DFT results

clean (110) surface of tungsten, tetrakis(tert-butoxo)hafnium adsorbed on a full inhibitor layer of ethanol (bound by EtOH → C2H5O* + ½ H2; 6.7 per nm²), less one molecule per cell,, surface cell area 1.48 nm² by r2SCAN+rVV10 (remark: the reference layer relaxed to a lower form) → shortest distance from the molecule's Hf to an inhibitor's H 3.48 Å, height of the precursor's Hf above the undisturbed layer's top heavy atom 4.0 Å, net Bader charge of the adsorbed molecule 0.01 e
clean (111) surface of copper, methoxo(methyl)bis(methylcyclopentadienyl)hafnium adsorbed on a full inhibitor layer of acetylacetone (enol) (bound by Hacac → C5H7O2* + ½ H2; 2.7 per nm²), surface cell area 1.48 nm² by r2SCAN+rVV10 (remark: the inhibitors move aside, over an unknown barrier) → shortest distance from the molecule's Hf to an inhibitor's H 3.07 Å, height of the precursor's Hf above the undisturbed layer's top heavy atom 3.4 Å, net Bader charge of the adsorbed molecule 0.00 e
clean (0001) surface of ruthenium, (cyclopentadienyl)trimethoxohafnium adsorbed on a full inhibitor layer of butanethiol (bound by BuSH → C4H9S* + ½ H2; 5.7 per nm²), surface cell area 1.57 nm² by r2SCAN+rVV10 → shortest distance from the molecule's Hf to an inhibitor's H 3.36 Å, height of the precursor's Hf above the undisturbed layer's top heavy atom 2.9 Å, net Bader charge of the adsorbed molecule 0.00 e
clean (0001) surface of cobalt, HfCl4 adsorbed on a full inhibitor layer of butanethiol (bound by BuSH → C4H9S* + ½ H2; 6.1 per nm²), surface cell area 1.47 nm² by r2SCAN+rVV10 → shortest distance from the molecule's Hf to an inhibitor's H 2.89 Å, height of the precursor's Hf above the undisturbed layer's top heavy atom 3.6 Å, net Bader charge of the adsorbed molecule -0.01 e